First-principles data

Within LAK on r2SCAN geometries, an O atom (bonded to 5 Zn; 3.52 Å from the defect) at an O vacancy (charge 0; the missing O was bonded to 1 In, 2 Ga and 1 Zn; nearest metals Ga at 1.7 Å, Zn at 1.8 Å, In at 2.4 Å, Ga at 2.5 Å and Ga at 3.4 Å) in underdense amorphous InGaZnO4 of density 5.53 g/cm³ (remark: such values missed their lab check; a learned potential made the glass) is found to have a NQCC C_Q for ¹⁷O of 2.32 MHz.